{"compound": "Ca-doped polar orthorhombic HfO2 (Pca2₁) with Ca on 6.25% of cation sites and charge-compensating vacancies on 3.12% of O sites", "system": "ε_xx = ε_yy = +2% referred to the polar phase's (111) plane, this phase's own lowest-energy orientation, one SQS realization, Hf30Ca2O62", "method": "r²SCAN+rVV10", "mean Bader charge on Ca atoms [e]": 1.59, "mean Bader charge on Hf atoms [e]": 2.73, "mean Bader charge on O atoms [e]": -1.37}
{"compound": "antipolar orthorhombic (Pbca) ZrO2 with Ca on 3.12% of the cation sites, compensating vacancies on 1.56% of the O sites and uncompensated vacancies on 3.12% of the O sites", "system": "stress-free, one quasi-random Zr31CaO61 cell", "method": "r²SCAN+rVV10", "mean Bader charge on Ca atoms [e]": 1.58, "mean Bader charge on Zr atoms [e]": 2.60, "mean Bader charge on O atoms [e]": -1.35}
{"compound": "monoclinic P21/c Hf0.75Zr0.25O2 with 6.25% cation-site Ca doping and 3.12% of O sites vacant for charge compensation", "system": "unstressed, disorder represented by a single Hf23Zr7Ca2O62 quasirandom cell", "method": "r²SCAN+rVV10", "mean Bader charge on Ca atoms [e]": 1.57, "mean Bader charge on Hf atoms [e]": 2.72, "mean Bader charge on Zr atoms [e]": 2.67, "mean Bader charge on O atoms [e]": -1.36}